{"compound": "Co Σ5(310) STGB with Y segregation", "method": "DFT-PBE", "segregation energy [eV per solute]": -2.26, "segregation energy of the least bound solute [eV]": -2.26, "boundary expansion [Å]": 1.38}
{"compound": "Cu Σ5(310) STGB with Ta segregation", "method": "DFT-PBE", "segregation energy [eV per solute]": -1.28, "embrittling potency [eV per solute]": -0.813, "segregation energy of the least bound solute [eV]": -1.28, "boundary expansion [Å]": 0.966}